Compound, Space group, System, Theory, Remark, Result, expt.
Sb2AlGaN4, Pm, -, PBE, -, harmonic average of the effective mass of holes over crystal directions 1.119 m_e, -
AlB7N8, Cm, +3% biaxial strain in the (001) plane, PBE0@PBE, -, calculated E_gap 5.75 eV, -
rock-salt CaS, Fm-3m, "+2.4% biaxial strain in the (111) plane, other dimensions held", GW (G0W0@PBE), -, "calculated direct gap Eg,dir 5.072 eV", "unstrained CaS (NaCl type, Fm-3m): smallest direct gap 5.34 eV (single crystal, 2 K, direct gap at X point)"
VAlO3, R3c, -, PET-OMat-S (machine-learned potential), -, bulk modulus B0 210 GPa, -
Mg3Zn2Se5, Immm, -, PBE+D3(BJ), -, atomic volume 19.5 Å3/atom, -
rock-salt titanium nitride, Fm-3m, -, PBE, -, density of electronic states g(E) within roughly 0.2 eV on either side of the Fermi level 0.426 states/eV per atom; avg. Fermi velocity vF 6.999 10⁵ m/s, -
ordered Cd0.75Zn0.25S, P-43m, [001]–[110] shear strain: +3%, PBEsol, -, minimum optical phonon frequency ω_min at the Γ point (imaginary modes negative) 53.14 cm^-1, -
HfZr3O8, C2/m, at 4 GPa, LDA, -, "calculated direct gap Eg,dir 3.790 eV", -
Sn2Ge5S7, C2/m, -, PET-OMAD-S (machine-learned potential), -, GH 28.33 GPa; modulus of elasticity (Hill average) 72.95 GPa, -
Nb4W3Mo, Pm, -4.5% biaxial strain in the (001) plane, optB88-vdW, -, density of electronic states g(E) within roughly 0.2 eV on either side of the Fermi level 0.554 states/eV per atom, -
Hf4Co4Ge7, I4/mmm, under biaxial strain of +0.5% in the (001) plane, PBE, -, lattice parameter a 13.27 angstrom; cell length c 5.195 angstrom; volumetric mass density 10.59 g/cm3; average nearest-neighbour interatomic distance 2.542 angstrom; shortest Ge nearest-neighbour distance 2.439 angstrom; longest Ge–neighbour distance in the first coordination sphere 3.142 angstrom, -
HfNbO4, P21/c, -, PBE, -, formation enthalpy -2.98 eV/atom, -
h-boron nitride, P6_3/mmc, +1.6% axial strain in the [1-100] direction, rev-vdW-DF2, -, CBM effective mass 0.52 m_e, -
Sn2HfGeO8, Cmm2, +1.5% axial strain in the [100] direction, LDA, -, harmonic average of the effective mass of holes over crystal directions 1.550 m_e; E(ε) − E(0) 2.538 meV atom⁻¹; uniaxial tensile stress (negative in compression) 5.110 GPa, -
Ge8Si7C, Cm, -0.8% uniaxial strain along [001], GFN1-xTB (tight binding), -, E(ε) − E(0) 0.487 meV atom⁻¹; uniaxial tensile stress (negative in compression) -0.882 GPa, -
molybdomenite (lead selenite), -, -0.5% axial strain in the [100] direction, rev-vdW-DF2, -, harmonic average of the effective mass of holes over crystal directions 1.971 m_e; E(ε) − E(0) 0.112 meV atom⁻¹; uniaxial tensile stress (negative in compression) -0.325 GPa, -
ZrHfN2, P4/mmm, -, LDA, -, atomic volume 11.4 Å3/atom, -
TiHfPb2O6, P4/mmm, -, PBE, -, atomic volume 13.5 Å3/atom, -
Ge4S2SeTe, I-4m2, -, r²SCAN, -, formation enthalpy -0.05 eV/atom, -
zinc gallium selenide, Ama2, -, PBE+D3(BJ), -, atomic volume 24.2 Å3/atom, -
B2 RuTi, -, -2.4% axial strain in the [110] direction, PBE, without LO-TO splitting, highest phonon wavenumber at q = 0 (without LO–TO splitting) 234 cm^-1, -
gold, Fm-3m, -, LDA, -, bulk modulus B0 194 GPa, "bulk modulus 171.7 GPa (298 K, adiabatic, from single-crystal constants)"
Ni4In3Al3, P2/m, "+2.4% uniaxial strain along [100], other dimensions held", PBE, doubtful, E(ε) − E(0) 5.265 meV atom⁻¹, -
Ti3Sr2BaO9, P-3m1, under biaxial strain of +2% in the (0001) plane, PBE, -, atomic volume 12.9 Å3/atom, -